[PBEsol] H2S/zb-ZnS(110) (one molecule per top-layer Zn, 1/3 dissociated into SH and H), band of the Mo-O stretch of O bonded to Mo (the higher in wavenumber of 2 such; one mode per cell) at the reacting site after the step S-H* + MoO2Cl2 → S-MoO2Cl* + HCl, simulation cell of 1.2 nm² (remark: not checked against measurements; the product may have lower forms; rough, from few k-points): IR intensity per cell summed over both in-plane directions = 54 km/mol
[TASK on r²SCAN geometries] SiGe (F-43m) with Mg on 6.25% of the Si sites (1.5×10²¹ cm⁻³), ordered alloy, periodic array of neutral dopants, at the undoped r2SCAN lattice, no spin-orbit coupling (remark: the same calculation in HSE06 missed its lab check): conductivity effective mass of the undoped host with the same number of holes in the rigid-band model = 0.364 m_e, bare plasma frequency ωp of the pristine host under rigid-band p-type doping to the same carrier density = 3.33 eV
[BEEF-vdW on rev-vdW-DF2 geometries] H/Si(110) (1 ML, on-top sites), ordered monolayer of the alkyne C14H26 (Si-H* + R-C≡CH → Si-CH=CHR*, R = dodecyl) (remark: not checked against measurements; a small difference, which magnifies errors): incremental reaction energy per added molecule (3.19 → 4.79 nm⁻², negative if exothermic) = -2.2 eV
[RPBE on r²SCAN geometries] cubic Rh-Al compound RhAl in Pm-3m, vacancy-mediated Mn diffusion, substitutional on the Rh site, paired with V_Rh (remark: not checked against measurements): Eb(solute–vacancy), with Eb > 0 for attraction = -0.09 eV
[r2SCAN] In2O3 in the amorphous state, O atom (bonded to 3 In; 2.85 Å from the defect) at an O vacancy holding one H (charge +1; as H on metal; the missing O was bonded to 4 In; nearest metals In at 1.9 Å, In at 2.2 Å, In at 2.2 Å, In at 2.7 Å and In at 3.4 Å) (remark: such values missed their lab check; a learned potential made the glass; the sign means little, as η is near 1): ¹⁷O NMR quadrupolar coupling parameter C_Q = 4.48 MHz, ηQ = 0.91
[G0W0@ωB97X-D3(BJ)//ωB97X-D3(BJ)] gaseous ZnCl2(py), name: dichloro(pyridine)zinc (remark: not checked against measurements): electron binding energy of occupied level 8, numbered downward from the highest with degenerate levels taken together = 13.2 eV, electron binding energy of occupied level 9, numbered downward from the highest with degenerate levels taken together = 14.2 eV, electron binding energy of occupied level 10, numbered downward from the highest with degenerate levels taken together = 15.0 eV, electron binding energy of occupied level 11, numbered downward from the highest with degenerate levels taken together = 15.5 eV, electron binding energy of occupied level 12, numbered downward from the highest with degenerate levels taken together = 16.0 eV, electron binding energy of occupied level 13, numbered downward from the highest with degenerate levels taken together = 17.1 eV
[HSE06 (partly with r²SCAN force constants) + T-matrix and Boltzmann transport] 3C-SiC, Ca_C, charge state +2, off-center Ca, free-carrier scattering neglected, defect concentration 1×10²⁰ cm⁻³, 300 K, RTA (remark: the same calculation in r2SCAN missed its lab check on dopants that give free carriers; the defect's scattering is probably a little low; may not be converged in the phonon mesh; from a small supercell, whose images affect the defect strongly): cut-off frequency below which phonon modes account for 50% of the lattice heat conduction = 1.9 THz, Λph at 50% cumulative κph = 3700 nm
[r2SCAN] amorphous gallium zinc oxide with an atomic Ga:Zn ratio of 2:1, O atom (bonded to 2 Ga and 1 Zn; 2.56 Å from the defect) at interstitial H (charge +1; as a hydroxyl; nearest metals Ga at 2.5 Å, Ga at 2.6 Å, Ga at 2.7 Å, Zn at 2.9 Å and Ga at 2.9 Å) (remark: not checked against measurements; a learned potential made the glass; includes a lasting rearrangement of the glass; without the cell's charged background, about 0.2 eV higher per unit of positive charge; with the core hole its sign may differ): O 1s XPS binding energy shift (initial-state approximation) referenced to the mean of all O sites in the defect-free film = 0.33 eV, change in the atom's initial-state O 1s binding energy on introducing the defect = 0.12 eV
[r²SCAN+rVV10] SiO2 (amorphous, 4.1 surface F per nm²), surface Si atom (bonded to 4 O, and to N of the adsorbate; 3.1 Å below the adsorbate-free surface's top heavy atom) beside intact adsorbed BuNH2, adsorbate coverage of 0.69 per nm² (remark: one small patch, and a learned potential made the glass; the surface is metastable, as it has a lower form): minimum Si–O bond length = 1.67 Å, longest Si-O bond distance = 1.71 Å, surface–adsorbate Si–N bond length = 1.91 Å
[r²SCAN+rVV10] bare Al(111) slab, Si atom (in SiH2; bonded to 2 H, and to 2 Al of the surface) of the adsorbed product of the step SiH3* → SiH2* + H* (earlier: SiH4 dissociates at its bond to H), adsorbate coverage of 0.91 per nm² (remark: the product may have lower forms): bond distance R(Si–H) = 1.50 Å, d_min(Si_ads–Al_surf) = 2.46 Å, length of the longest bond from silicon to surface aluminum = 2.47 Å, vertical position with respect to the top non-H surface atom prior to adsorption = 2.1 Å
[r2SCAN] amorphous indium zinc oxide with an atomic In:Zn ratio of 5:1, O atom (bonded to 4 In at 2.09 to 2.22 Å), pristine structure from quench run 3 (remark: such values missed their lab check; a learned potential made the glass): ¹⁷O NMR quadrupolar coupling parameter C_Q = -2.79 MHz, ηQ = 0.69
[HSE06] hexagonal La2O3 in P-3m1, H_i-Sr_La complex, charge -1, spin 1/2, about Cs symmetry, nucleus: La with 7 O at 2.35 to 2.74 Å, 4.84 Å from the atom with the most spin, mean of 2 alike (remark: this charge is never the stable one): net spin within the atom's Voronoi cell = 0.003 electrons, net p-electron spin within the atom's projector augmented-wave sphere = 0.001 electrons, atomic d spin population ρd (PAW sphere) = 0.001 electrons, Nf↑ − Nf↓ in the atom's PAW sphere = 0.001 electrons